Within r²SCAN, t-phase (P42/nmc) ZrO₂ with Gd and Ce dopants on 6.25% and 3.12% of the cation sites and compensating vacancies on 1.56% of the O sublattice (stress-free, one quasi-random Zr29Gd2CeO63 cell) (remark: the same calculation in r2SCAN+rVV10 missed its lab check) is found to have an energy relative to the polar Pca21 phase of 1.7 meV per formula unit.

Within HSE06, Cu adatom on a freestanding 2H-MoSe₂ monolayer (remark: such values missed their lab check) is found to have a transition level above valence band (+1/0) of 1.22 eV, a transition level below conduction band (+1/0) of 0.76 eV and a transition level relative to the vacuum level (+1/0) of -4.50 eV.

Within PBE0-D3(BJ), the gas-phase reaction [Be(NMe2)2]2 → 2 Be(NMe2)2 (remark: not checked against measurements) is found to have a dissociation enthalpy at 298 K of 230.9 kJ/mol and a reaction entropy at 298 K and 1 bar of 202 J/(mol K).

Within HSE06-D3(BJ)//r2SCAN+rVV10, the reaction Bi (adatom) + Ge (top layer) → Bi (top layer) + Ge (adatom) (incorporation of an adatom) on clean Si(001)-2×1, with its top layer of Ge (2.36 nm² cell) (remark: its k-points omit Γ, so the gap may be too wide) is found to have a theoretical gap of the thin slab with its surface states (with Bi as an adatom) of 0.95 eV, a highest occupied level of the slab (with Bi as an adatom, relative to vacuum) of -5.06 eV, a lowest unoccupied level of the slab (with Bi as an adatom, relative to vacuum) of -4.12 eV, a theoretical gap of the thin slab with its surface states (with Bi in the top layer, and the Ge atom that it displaced as an adatom nearby) of 0.83 eV, a highest occupied level of the slab (with Bi in the top layer, and the Ge atom that it displaced as an adatom nearby, relative to vacuum) of -5.27 eV and a lowest unoccupied level of the slab (with Bi in the top layer, and the Ge atom that it displaced as an adatom nearby, relative to vacuum) of -4.44 eV.